First-principles data

* W_Ga with added H near the a-HfO2/a-InGaZnO4 interface, z = 1.4 Å into amorphous InGaZnO4, with z = 0 at interface 1: hybrid DFT (HSE06) (remark: one site in one model; includes a wider rearrangement of the stack; an unsure charge correction; not checked against measurements) binding energy (positive if bound) relative to interstitial H 5.8 Å into the amorphous InGaZnO4 (Fermi level at the VBM of amorphous InGaZnO4) -0.10 eV, binding energy (positive if bound) relative to interstitial H 5.8 Å into the amorphous InGaZnO4 (Fermi level at mid-gap of amorphous InGaZnO4) -0.10 eV, binding energy (positive if bound) relative to interstitial H 5.8 Å into the amorphous InGaZnO4 (Fermi level at the CBM of amorphous InGaZnO4) -0.10 eV